ReO3-type WO3, +1.6% isotropic strain within the (110) plane by PBE+rVV10L → E_strain 8.927 meV/atom, mean in-plane normal stress in the tension-positive convention 6.510 GPa
wurtzite CdS (space group P63mc) by PBEsol → directionally averaged hole effective mass (harmonic mean) 0.315 m0 [observed: hole mass = 0.8 m_e (300 K)]
HgZnS2 (space group P3m1), -2.4% isotropic strain within the (0001) plane by PBE+U → E_strain 8.869 meV/atom, mean in-plane normal stress in the tension-positive convention -2.428 GPa
MgSc (space group Pm-3m), fixed MgEr cell by MACE-MPA-0 (machine-learned potential) (remark: without LO-TO splitting) → maximum zone-center phonon frequency (no LO-TO splitting) 196 cm^-1
wurtzite HgSe by HSE06 → theoretical band gap E_g 0.00 eV [observed: HgSe (F-43m): band gap = 0.0 eV (zero-gap material)]
Pb2AlNbO6 (space group Pmm2), +0.75% isotropic strain within the (001) plane by LDA → cell volume per atom 12.0 A^3/atom
Mo4S3Se4Te (space group P3m1) by GFN1-xTB (tight binding) (remark: doubtful: it relaxed to a cell whose proportions differ from the given one's by over 8%) → cell volume per atom 19.2 A^3/atom
Mn2OSe (space group R-3m) by PBEsol → N(E) within ~0.2 eV of E_F 0.445 states/eV per atom, average Fermi velocity 3.749 10⁵ m/s, spin polarization around the Fermi energy 7.74 %, highest spin magnetic moment among all atomic sites 3.505 μB
InS, sheet by PBE → lowest zone-center optical phonon frequency (negative if imaginary) 42.83 cm^-1
TaCu2Al (space group P4mm) by r2SCAN → cell volume per atom 13.8 A^3/atom
CsKTe (space group F-43m), fixed CsKSe cell by PBEsol → B_0 26 GPa
GaAlAsSb (space group P3m1) by PBE+D3(BJ) → cell volume per atom 25.7 A^3/atom